r²SCAN+rVV10 predicts that the reaction F* + BF2* → BF3 (ligand's removal by a reducing agent's fragment; following BF3 → BF2* + F*; the grafted B is bonded to one Pt of the surface) on clean (111) surface of Pt (1.07 nm² cell) (remark: its electronic state is in doubt; the saddle may be that of another motion) has a q_Bader of the reacting B atom at the TS of 2.01 e and a q_Bader of the reacting F atom at the TS of -0.59 e.